GGA-PBE run on Ag2CuSn in I-4m2, #119 (remark: doubtful) finished: Fermi velocity averaged over the Fermi surface = 9.201 10⁵ m/s